Computed values

Crystal & Space group & System & experiment & Functional & Remark & Result \\
\hline
rhombohedral CaZrPI & #160 & in the SrZrPI lattice & - & HSE06 & doubtful: the average over energy may be far from the value at the Fermi level itself, and can even change the other way & near-Fermi-level density of states (DOS, window half-width ≈ 0.2 eV) 0.212 states/eV per atom \\
Ge4Sn2S3Se3 & Cm & - & - & MACE-MPA-0 (machine-learned potential) & doubtful: it relaxed to a cell whose proportions differ from the given one's by over 8%; without LO-TO splitting & highest optical phonon frequency at Γ 255 cm-1 \\
O1-nickel dioxide & #164 & -3% uniaxial strain parallel to [0001] & - & PBEsol+DMFT & - & maximum dynamically screened moment of a d shell in the paramagnetic state 0.039 μ_B; max. d-shell μ$_{inst}$ 1.192 μ_B \\
tetragonal ordered Mg$_{0.5}$Zn$_{0.5}$Se & #123 & - & - & BEEF-vdW & - & Debye temperature from elastic wave velocities 321.0 K \\
rhombohedral InGaZnO$_4$ (IGZO) & #160 & -3% equibiaxial strain in (11$\bar{2}$0) & - & r2SCAN & - & volume per atom 11 A^3/atom \\
SnO2 & Fd-3m & - & SnO2 (P42/mnm): electron mass 0.3 m_e (density-of-states) & PBEsol & - & electron band mass 0.32 m_0 \\
tetragonal Sc$_3$Cu$_4$ & #139 & +0.8% equibiaxial strain in (001) & - & r2SCAN+rVV10 & - & near-Fermi-level density of states (DOS, window half-width ≈ 0.2 eV) 0.499 states/eV per atom; near-E$_F$ spin polarization 28.42 %; maximum atom-resolved spin moment 0.328 μ_B \\
rhombohedral ordered Mg$_{0.2}$Cd$_{0.8}$S$_{0.6}$Te$_{0.4}$ & #160 & ε = +3% along [0001], all other strain components zero & - & r2SCAN & - & calculated minimum vertical band gap 0.419 eV \\
Al2 Ga1 In1 N3 P1 & Cm, no. 8 & - & - & PBEsol & - & volume per atom 14 A^3/atom \\
trigonal B$_6$P$_3$AsSb$_2$ & #156 & - & - & PBEsol & - & volume per atom 14 A^3/atom \\
tetragonal ordered Cd$_{0.5}$Hg$_{0.5}$Se & #123 & in the CdHgS$_2$ lattice & - & LDA (VWN) & - & near-Fermi-level density of states (DOS, window half-width ≈ 0.2 eV) 0.311 states/eV per atom; average Fermi velocity 7.029 10⁵ m/s \\
monoclinic CaLi$_4$As$_2$ & #12 & in the CaLi$_4$P$_2$ lattice & - & r2SCAN & doubtful & electron band mass 0.41 m_0 \\